DFT results

formula  space group  system  method  remark  result
Sn4Se5Te3  P3m1  on the lattice of W4Se5Te3  PBE+D3(BJ)  -  electronic density of states near the Fermi level (within about 0.4 eV) 0.614 states/eV per atom
ordered InP$_{0.5}$Sb$_{0.5}$  R3m  -  PBE  -  modulus of rigidity (Hill average) 22.44 GPa; VRH Young's modulus 57.70 GPa; C11 77.45 GPa; C12 30.18 GPa; C13 25.25 GPa; C33 88.23 GPa
In$_2$GaP$_2$Sb  I4mm  in the unit cell of In$_2$GaAs$_2$Sb  PBEsol  -  electronic density of states near the Fermi level (within about 0.2 eV) 0.602 states/eV per atom
ZnGeO$_2$  Cmc2$_1$  -  LDA  doubtful: it includes the strain energy of another functional's geometry  formation energy per atom -1.4 eV atom⁻¹
Zr$_2$HfGeO$_8$  Cm  -  r2SCAN  doubtful  hole eff. mass (directional harmonic avg.) 6.053 m_e
GeSb$_2$Te$_4$  R$\bar{3}$m  -  PBEsol  -  cell volume per atom 29 Å³/atom
ordered In$_{0.5}$Al$_{0.5}$As$_{0.25}$Sb$_{0.75}$  Imm2  under 0.5 GPa pressure  PBEsol  -  calculated band gap E$_g$ 0.0 eV
Ba3RuMnO7  I4mm  -  r2SCAN  -  largest local spin magnetic moment μ$_{spin}$ 3.430 μ_B